Simulation summary

r2SCAN+rVV10 run on near-interface trivalent silicon (two Si back bonds, one O back bond), Al₂O₃ on Si(001), 0.6 Å into the Si from interface 1, the upper (001) face of Si against Al2O3, total charge 0, reaction: Si• + HF → Si-F + H (remark: one path at one site in one model; not checked against measurements) finished: reaction energy from separated reactants to separated products = 0.02 eV
RPBE//rev-vdW-DF2 run on H adsorbed on the Ni/Si-terminated (111) surface of NiSi with 6.9 preadsorbed Cl atoms per nm², lateral cell area: 1.16 nm² (remark: the same calculation in rev-vdW-DF2 missed its lab check on clean surfaces; the layer rearranges into a higher form than its reference, and a lower one may exist) finished: formation energy (against H2(g)) = 0.14 eV, change in adsorption energy from the clean surface (positive if weaker) = 0.67 eV